Simulation summary

formula	symmetry	system	functional	remark	result
Mg$_{4}$Sb$_{2}$O$_{9}$	P$\bar{3}$c1, no. 165	Si replacing Sb	r2SCAN with HSE06 band edges	further charges may be stable	number of unpaired electrons in the +1 charge state 2; number of unpaired electrons in the 0 charge state 1; number of unpaired electrons in the -1 charge state 0.00
Cs4Mg3H10	Cmce	Fe on Mg's site, site 4a at 0 0 0	r2SCAN with HSE06 band edges	further charges may be stable	number of unpaired electrons in the +1 charge state 1; number of unpaired electrons in the 0 charge state 0.00
pyrite-type MgO$_{2}$	-	S replacing O	r2SCAN with HSE06 band edges	further charges may be stable	number of unpaired electrons in the +1 charge state 1; number of unpaired electrons in the 0 charge state 0.00
Cu$_{2}$SiSeS$_{2}$	Imm2, no. 44	P replacing Si	r2SCAN with HSE06 band edges	-	number of unpaired electrons in the +1 charge state 0.00; number of unpaired electrons in the 0 charge state 1; number of unpaired electrons in the -1 charge state 0.00
CaAlTaO5	C2/c	W on Ta's site	r2SCAN with HSE06 band edges	further charges may be stable	number of unpaired electrons in the +1 charge state 0.00; number of unpaired electrons in the 0 charge state 1; number of unpaired electrons in the -1 charge state 2; number of unpaired electrons in the -2 charge state 3
GaAlP2	I-42d	P on Ga's site	r2SCAN with HSE06 band edges	-	number of unpaired electrons in the +2 charge state 0.00; number of unpaired electrons in the +1 charge state 1; number of unpaired electrons in the 0 charge state 0.00; number of unpaired electrons in the -1 charge state 1
Sr$_{9}$Cu$_{2}$Zn$_{4}$O$_{14}$	C2/m, no. 12	Sr-site vacancy, Wyckoff position 4i (0.19, 0, 0.07)	r2SCAN with HSE06 band edges	further charges may be stable	number of unpaired electrons in the -1 charge state 1; number of unpaired electrons in the -2 charge state 0.00
KSi$_{2}$P$_{3}$	C2/c, no. 15	Cr replacing Si, 8f (0.22, 0.44, 0.63)	r2SCAN with HSE06 band edges	further charges may be stable	number of unpaired electrons in the +1 charge state 1; number of unpaired electrons in the 0 charge state 2; number of unpaired electrons in the -1 charge state 3